Compound; Symmetry; Functional; net spin moment [μB per atom]
LiBeSb; P63mc; r2SCAN+rVV10; 0.00
Cl6Mo3S2; Cm; GGA-PBEsol; 0.00